silylated SiO₂ (α-cristobalite, (101) face) with 2.4 –OSi(CH₃)₃ and 2.4 residual OH per nm², N atom (in a molecule with no bond to the surface; bonded to 2 C and Sn; accepting an H bond from O) of intact adsorbed Sn(NMe2)4, coverage 0.61 per nm² by r²SCAN ΔSCF on r²SCAN+rVV10 geometries (remark: not checked against measurements; one of several forms of this termination; at best metastable, as a reacted form is lower) → ΔBE(N 1s) relative to N bound to 2 C and Sn in TDMASn vapor -0.06 eV, N 1s core-electron binding-energy shift excluding final-state relaxation, relative to N coordinated by 2 C and Sn in gas-phase Sn(NMe₂)₄ 0.80 eV, ΔE_FS, final-state part of the N 1s CLS referenced to N bound to 2 C and Sn in gaseous Sn(N(CH3)2)4 -0.86 eV
TiN (titanium nitride) [Fm-3m], [11-2]-oriented open step on the nitrogen-terminated (111) face, unreconstructed, one layer high by r²SCAN+rVV10 on rescaled PBEsol geometries (remark: this method missed its lab check; may include a rearrangement that the flat terrace's cell can't make; the unreconstructed terrace may be unstable against steps; a single point with large forces left, so relaxing it would change the energy) → line energy of an isolated step (extrapolated from terraces 4.5 to 13.4 Å wide) -261.0 meV/Å